DFT results

[SevenNet-0+D3(BJ) (machine-learned potential)] BrCs₂F₃Pd (space group Amm2), -2.25% biaxial strain in the (001) plane: E_strained − E_unstrained = 2.947 meV atom⁻¹, direction-averaged in-plane stress σip (positive for tension) = -0.811 GPa